[r2SCAN molecular dynamics] bare (111) face of Pt, one impact of a neutral 14.3 eV Xe atom, incident at 45° from the normal, on a line that passes 1.72 Å from Pt at the top and 1.99 Å from Pt at the top, slab at 0 K (remark: one trajectory, not a mean): maximum xenon penetration past the outermost surface atom (negative if short of it) = -1.68 Å, minimum projectile–Pt distance along the trajectory = 2.11 Å, energy of the most energetic Pt recoil in the target = 1.90 eV